At the HSE06 level, fluorine incorporated in place of oxygen in an amorphous InGaZnO₄ network quenched at 3 kelvin per picosecond (parent site O, CN = 4: Ga (1.85 Å), Zn (2.03, 2.07, 2.09 Å)) (remark: a learned potential made the glass; not checked against measurements; one site in one model) shows a (+1/−1) thermodynamic transition level below the conduction band edge of -0.82 eV.